Task: estimate the harmonic transition-state theory on optB88-vdW//rev-vdW-DF2 result for SiHN(CH3)2* ⟶ SiN(CH3)2* + H* at the Si-terminated (011) facet of RhSi (MnP structure type, lattice constants b < a < c) (remark: the same calculation in rev-vdW-DF2 missed its lab check on barriers).
Answer: log10 of the forward rate constant in s⁻¹ at 200 °C 6.8, log10 of the forward rate constant in s⁻¹ at 300 °C 8.1, log10 of the forward rate constant in s⁻¹ at 400 °C 9.0 and log10 of the reverse rate constant in s⁻¹ at 300 °C, per site at unit coverages 10.6

Task: estimate the harmonic transition-state theory on RPBE//rev-vdW-DF2 result for Al(CH3)3Br* → Al(CH3)3* + Br* on the Al-terminated Al3Ta(110) surface (remark: only an estimate, as no saddle converged).
Answer: log10 of the forward rate constant in s⁻¹ at 200 °C 11.8, log10 of the forward rate constant in s⁻¹ at 300 °C 12.2, log10 of the forward rate constant in s⁻¹ at 400 °C 12.5 and log10 of the reverse rate constant in s⁻¹ at 300 °C, per site at unit coverages 11.4

Task: estimate the harmonic transition-state theory on r2SCAN+rVV10//rev-vdW-DF2 result for SiH2Cl2* dissociation to SiH2Cl* + Cl* at the (110) surface of tungsten (remark: the same calculation in rev-vdW-DF2 missed its lab check on barriers; it probably has a faster way to split).
Answer: log10 of the forward rate constant in s⁻¹ at 200 °C 12.4, log10 of the forward rate constant in s⁻¹ at 300 °C 12.5, log10 of the forward rate constant in s⁻¹ at 400 °C 12.6, log10 of the reverse rate constant in s⁻¹ at 300 °C, per site at unit coverages 4.6 and base-10 logarithm of the reactive sticking coefficient at 300 °C 0.0

Q: What does harmonic transition-state theory on rev-vdW-DF2 give for the reaction RuO(EtCp)* → Ru(EtCp)* + O* on Ru(10-15) (remark: this method missed its lab check on barriers)?
A: The log10 of the forward rate constant in s⁻¹ at 200 °C is 7.3, the log10 of the forward rate constant in s⁻¹ at 300 °C is 8.4, the log10 of the forward rate constant in s⁻¹ at 400 °C is 9.1 and the log10 of the reverse rate constant in s⁻¹ at 300 °C, per site at unit coverages is 2.0.

Q: What does harmonic transition-state theory on optB88-vdW//rev-vdW-DF2 give for the reaction MoCpN(CO)* → MoCpN* + CO* on Mo(110) (remark: the same calculation in rev-vdW-DF2 missed its lab check on barriers)?
A: The log10 of the forward rate constant in s⁻¹ at 200 °C is 5.2, the log10 of the forward rate constant in s⁻¹ at 300 °C is 6.7, the log10 of the forward rate constant in s⁻¹ at 400 °C is 7.7 and the log10 of the reverse rate constant in s⁻¹ at 300 °C, per site at unit coverages is 11.9.

Q: What does harmonic transition-state theory on rev-vdW-DF2 give for the surface reaction NH3(ads) + F(ads) → NH2(ads) + HF(ads) on Al/Ir-terminated IrAl(110) (remark: this method missed its lab check on barriers; a lower minimum lies just before the saddle)?
A: The log10 of the forward reaction rate per site in s⁻¹ at unit coverages and 200 °C is 1.3, the log10 of the forward reaction rate per site in s⁻¹ at unit coverages and 300 °C is 3.1 and the log10 of the forward reaction rate per site in s⁻¹ at unit coverages and 400 °C is 4.3.

Task: estimate the harmonic transition-state theory on RPBE//rev-vdW-DF2 result for the reaction Al(CH3)3* → Al(CH3)2* + CH3* on Al/Ni-terminated NiAl(110) precovered with 8.5 CO per nm² (surface cell area 0.94 nm²) (remark: it may split as it lands; the barrier may be far too high, as the top wasn't joined to the reactant; no saddle, as the path falls straight to the products; the reactant is unbound in this method, so this means little).
Answer: log10 of the forward rate constant in s⁻¹ at 200 °C -4.5, log10 of the forward rate constant in s⁻¹ at 300 °C -1.9 and log10 of the forward rate constant in s⁻¹ at 400 °C -0.2

Q: What does harmonic transition-state theory on optB88-vdW//rev-vdW-DF2 give for the reaction Ti(C6H6)* → Ti(cyclo[CCHCHCHCHCH])* + H* on Al-terminated γ-TiAl(110) (remark: the same calculation in rev-vdW-DF2 missed its lab check on barriers)?
A: The log10 of the forward rate constant in s⁻¹ at 200 °C is -5.5, the log10 of the forward rate constant in s⁻¹ at 300 °C is -2.4, the log10 of the forward rate constant in s⁻¹ at 400 °C is -0.1 and the log10 of the reverse rate constant in s⁻¹ at 300 °C, per site at unit coverages is 0.6.